| Formula | Symmetry | Functional | E_f [eV per atom] |
|---|---|---|---|
| Ga2AlNP2 | Cm | GGA-PBE | -0.44 |
| Cd5 O6 Zn1 | C2/m | revPBE | -1.00 |